Calculated properties

1. tetragonal WCuSi2 (tungsten copper silicide) (space group P4/mmm, no. 123): r2SCAN net magnetization 0.00 Bohr magnetons per atom
2. monoclinic RhOSe (space group C2/c, no. 15): r2SCAN+rVV10 (remark: the magnetic order is undecided) site magnetic moment (max.) 0.37 Bohr magnetons, volume magnetization μ0M 0.07 T, absolute spin polarisation at the Fermi level 3 %, E(lowest non-FM order) − E(FM) 0.0 meV per magnetic atom